compound & system & theory & remark & polar displacement in the film's middle as a share of the bulk's (along the bulk's direction) [%] & polar displacement of the cations relative to the anions in the film's middle (in-plane magnitude) [Å] & polar displacement of the cations relative to the anions in the film's middle (toward the positive face) [Å] \\
\hline
a free-standing (101) film of 8 cation layers cut from polar orthorhombic (Pca21) Hf0.5Zr0.5O2 & polar axis c, Hf and Zr in alternate planes, with 1 × (O added as a peroxide) on each face per 37 Å² cell & r2SCAN+rVV10 & not checked against measurements; it may have no barrier to the lower form; only metastable & 42 & 0.140 & 0.050 \\
isolated slab with 8 metal-atom layers built from bulk ferroelectric Pca21 HfO$_2$ in the (101) orientation & polar axis along c, under -1.5% biaxial strain, clean surfaces & r2SCAN+rVV10 & not checked against measurements; it may have no barrier to the lower form; only metastable & 62 & 0.198 & 0.069 \\